Calculated properties

K2MoO4 in Fd-3m was studied in DD-r2SCANH with spin-orbit coupling, where its excess of the least direct gap over the band gap by DD-r2SCANH equals 0.04 eV. Na3ZnO(PO4) in Pna21 was studied in DD-r2SCANH with spin-orbit coupling, where its excess of the least direct gap over the band gap by DD-r2SCANH equals 0.00 eV. Within DD-r2SCANH with spin-orbit coupling, zinc metaarsenite in P42/mbc is found to have an excess of the least direct gap over the band gap by DD-r2SCANH of 0.07 eV. CsAgCl2 in Cccm was studied in DD-r2SCANH with spin-orbit coupling, where its excess of the least direct gap over the band gap by DD-r2SCANH equals 0.00 eV. hexagonal yttrium oxysulphide was studied in DD-r2SCANH with spin-orbit coupling, where its excess of the least direct gap over the band gap by DD-r2SCANH equals 0.24 eV. NaBF4 in I-4 was studied in DD-r2SCANH, where its excess of the least direct gap over the band gap by DD-r2SCANH equals 0.36 eV. RbICl4 in I4/mcm was studied in DD-r2SCANH with spin-orbit coupling, where its excess of the least direct gap over the band gap by DD-r2SCANH equals 0.00 eV. Within DD-r2SCANH with spin-orbit coupling, KNbWO6 in P3 is found to have an excess of the least direct gap over the band gap by DD-r2SCANH of 0.04 eV. double perovskite NaBa2IO6 was studied in DD-r2SCANH with spin-orbit coupling, where its excess of the least direct gap over the band gap by DD-r2SCANH equals 0.00 eV. Ca2TiGeO6 in R-3 was studied in DD-r2SCANH with spin-orbit coupling, where its excess of the least direct gap over the band gap by DD-r2SCANH equals 0.00 eV. Cu4NbS4Cl in I-4 was studied in DD-r2SCANH with spin-orbit coupling, where its excess of the least direct gap over the band gap by DD-r2SCANH equals 0.33 eV. Pb2Mg(BO3)2 in R-3m was studied in DD-r2SCANH with spin-orbit coupling, where its excess of the least direct gap over the band gap by DD-r2SCANH equals 0.35 eV. perovskite bismuth indate in Pna21 was studied in DD-r2SCANH with spin-orbit coupling, where its excess of the least direct gap over the band gap by DD-r2SCANH equals 0.10 eV. lithium thiophosphate in P-43m was studied in DD-r2SCANH, where its excess of the least direct gap over the band gap by DD-r2SCANH equals 0.24 eV. Within DD-r2SCANH with spin-orbit coupling, bismuth dioxide in C2/c is found to have an excess of the least direct gap over the band gap by DD-r2SCANH of 0.08 eV. SrLaZnTaO6 in F-43m was studied in DD-r2SCANH with spin-orbit coupling, where its excess of the least direct gap over the band gap by DD-r2SCANH equals 0.34 eV.